DFT results

crystal, space group, method, bulk modulus B [GPa]
ScNi3Si2, P6/mmm, r2SCAN, 177
NaSb3O4I2, Amm2, r2SCAN, 46